## alpha-cristobalite BeF2 [P41212], (001) surface, 9.9 Å film
DFT-PBEsol results
ionization energy: 9.40 eV

## Ag1 Cu1 In4 [Fmmm], neutral Cu-site vacancy, supercell size: 24 atoms
DFT-r2SCAN results
avg. 1NN radial relaxation around the defect (+ outward, − inward): -0.047 Å
maximum host-atom displacement: 0.082 Å

## Hf4MoIr3 [Fmmm]
DFT-PBEsol results
near-Fermi-level density of states (DOS, window half-width ≈ 0.4 eV): 0.433 states/eV per atom

## Sb3 Sc1 Se4 Te2 [Pm], two-dimensional crystal, 1L
DFT (LDA) results
remark: doubtful: it includes the strain energy of another functional's geometry
formation energy per atom: -0.51 eV per atom

## Cs1 S3 [P-1]
DFT-r2SCAN results
formation energy per atom: -0.69 eV per atom

## Au4 Cu1 Sn3 [P-6m2], Cd on the Cu site, site fraction 1/4
DFT-r2SCAN results
near-Fermi-level density of states (DOS, window half-width ≈ 0.4 eV): 0.372 states/eV per atom

## stannite-type Cu$_2$CdGeTe$_4$
N12-SX results
calculated highest occupied to lowest unoccupied eigenvalue gap: 0.635 eV

## MoCu4 [I4/mmm], (110) surface, 7.2 Å film
DFT (LDA) results
near-Fermi-level density of states (DOS, window half-width ≈ 0.2 eV): 0.590 states/eV per atom

## As2 Se3 [C2/m], Mn on the As site (6-fold site), site fraction 1/12
evGW0@r²SCAN results
remark: doubtful
calculated maximum gap around the Fermi energy: 0.675 eV
calculated highest occupied to lowest unoccupied eigenvalue gap: 0.675 eV
experimental value: undoped As2 Se3 (amorphous): optical gap = 1.8 eV (approximate)

## As4 Ca1 Pd6 [P-6m2], P on the As site (9-fold site), site fraction 1/12
vdW-DF3-opt2 results
near-Fermi-level density of states (DOS, window half-width ≈ 0.4 eV): 0.549 states/eV per atom

## HfSnS2Te2 [P-3m1], neutral Sn-on-Hf antisite, 24-atom cell, from the pure elements
r²SCAN+D3(BJ) results
E$_f$: 3.31 eV

## FeSi-type RuSi, Mn on the Si site, site fraction 1/16
DFT-PBEsol results
total spin magnetic moment of the cell: 2.983 Bohr magnetons
maximum local spin moment: 2.670 Bohr magnetons

## Al2 N1 Sc6 [Fm-3m]
DFT-r2SCAN results
near-Fermi-level density of states (DOS, window half-width ≈ 0.4 eV): 0.857 states/eV per atom
Voigt–Reuss–Hill shear modulus: 56.16 GPa
E$_{Hill}$: 137.4 GPa
elastic constant C$_{11}$: 133.6 GPa
elastic constant C$_{12}$: 57.57 GPa
elastic constant C$_{44}$: 72.97 GPa

## Mo3 W4 [R3m]
optPBE-vdW results
near-Fermi-level density of states (DOS, window half-width ≈ 0.2 eV): 0.527 states/eV per atom

## wurtzite-derived Zn$_2$PN$_3$, Se on the N site (next to 1 P), site fraction 1/18
DFT-HSE06 results
substitutional energy: 4.04 eV

## Ni1 Ru1 Si3 W1 [R3m]
DFT (LDA) results
remark: doubtful: it includes the strain energy of another functional's geometry
formation energy per atom: -0.21 eV per atom

## Ba3 Cl2 O5 W1 [P2$_1$/m], neutral interstitial Cu atom, supercell size: 44 atoms
r²SCAN0 results
calculated maximum gap around the Fermi energy: 3.341 eV
calculated highest occupied to lowest unoccupied eigenvalue gap: 2.607 eV
total spin magnetic moment of the cell: 1 Bohr magnetons
maximum local spin moment: 0.422 Bohr magnetons

## ScPdAuAg [I-4m2], (100) surface, 6.0 Å film
DFT-r2SCAN results
mean nearest-neighbour distance: 2.835 Å
distance between the top and bottom atomic planes of the slab: 4.337 Å
closest atom–atom distance: 2.781 Å

## At1 H4 N1 [P-43m]
DFT (LDA) results
remark: doubtful: it includes the strain energy of another functional's geometry
formation energy per atom: -0.69 eV per atom

## Ca1 La2 Pd1 [Pnma], (100) face, 11.1 Å slab
r²SCAN+rVV10+SOC results
workfunction: 2.80 eV

## Bi1 Ga1 Sb1 Ti3 Zr3 [P-6]
AM05 results
near-Fermi-level density of states (DOS, window half-width ≈ 0.4 eV): 0.610 states/eV per atom

## Al8 Mo3 [C2/m], (100) face, 9.0 Å slab
MGGAC results
calculated VBM–CBM gap: 0.00 eV

## La2W2O9 [P-1], Ge substituting for W (5-fold site), 1 in 4
GAM results
remark: doubtful: it includes the strain energy of another functional's geometry
substitutional energy: 4.90 eV

## Cd2Zn4SeTe5 [P3m1], neutral Te vacancy (site 2 of 5), 36-atom cell, from the pure elements
DFT-r2SCAN results
E$_f$: 3.33 eV

## Mg3 O4 Zn1 [Cm], (010) face, 4.9 Å slab
DFT (LDA) results
remark: doubtful: it includes the strain energy of another functional's geometry
γ$_{surf}$: 1.58 J/m2

## Au2 Ca1 Ga2 Sr1 [P-3m1], (11-20) face, 9.1 Å slab
rev-vdW-DF2 results
remark: doubtful: it includes the strain energy of another functional's geometry
γ$_{surf}$: 1.01 J/m2

## Cu1 Ge4 Ni3 Y2 [P-4m2]
DFT-HSE06 results
near-Fermi-level density of states (DOS, window half-width ≈ 0.4 eV): 0.320 states/eV per atom

## Cr4 N1 [Fdd2], (010) face, 6.9 Å slab
DFT-PBEsol results
mean nearest-neighbour distance: 1.889 Å
distance between the top and bottom atomic planes of the slab: 5.718 Å
closest atom–atom distance: 1.826 Å

## LaZrSbO6 [P312], (11-20) surface, 8.1 Å film
HSE12s results
ionization energy: 7.96 eV

## Al4 Co1 Fe3 Mn4 [I4mm]
MACE-MPA-0 (machine-learned potential) results
formation energy per atom: -0.25 eV per atom

## As2 Cu1 Pt1 Sr1 [P4/nmm], (100) face, 6.5 Å slab
DFT-HSE06 results
remark: doubtful: it includes the strain energy of another functional's geometry
γ$_{surf}$: 0.88 J/m2

## Sc3 Si1 [Pnma], (001) face, 8.4 Å slab
DFT-PBEsol results
workfunction: 3.13 eV